Calculated properties

clean RuAl(110), ordered monolayer of the thiol C6H5F9S (R-SH → RS* + ½ H2, R = 1H,1H,2H,2H-perfluorohexyl), molecules packed at 2.28 per nm², 2 to a cell; r2SCAN+rVV10 on rev-vdW-DF2 geometries (remark: not checked against measurements; r2SCAN+rVV10's magnetism here may be an artefact); ΔE_rxn per molecule (vs uncoated surface + gas, negative if favourable): -2.71 eV; substrate work function before coating: 4.82 eV